{"formula": "W(110), with half a layer of O in threefold hollows (2×1)", "case": "reaction [C4H9S]* + MoCl5 → Cl* + [C4H9S]MoCl4 at a full inhibitor layer of butanethiol (bound by BuSH → C4H9S* + ½ H2; 5.3 per nm²), 1.70 nm² cell", "xc": "rev-vdW-DF2//r²SCAN+rVV10", "remark": "not checked against measurements; a higher saddle may lie on the way; an inhibitor lifts off the surface, over an unknown barrier; from a constrained structure, not a true saddle; the adsorbed precursor is ionized, so this holds only at about one per cell", "activation energy E_a referenced to the adsorbed state [eV]": 1.70}
{"formula": "methylated a-SiO₂ (SiOCH model, 2.8 Si-CH₃/nm², 1.4 OH/nm²) after the reaction O-H* + WCl₅ → O-WCl₄* + HCl", "case": "reaction WCl4* + H2 → WHCl3* + HCl, 1.45 nm² cell", "xc": "r²SCAN+rVV10", "remark": "not checked against measurements; one patch of a glass that a learned potential made; the reference surface relaxed to a lower form; the slab may have a lower form", "activation energy E_a referenced to the adsorbed state [eV]": 0.94, "E_TS − E(separated reactants) [eV]": 0.92, "reaction energy from the separated reactants to the adsorbed products [eV]": 0.65, "E(separated products) − E(separated reactants) [eV]": 1.02, "desorption energy of the gaseous by-product [eV]": 0.36}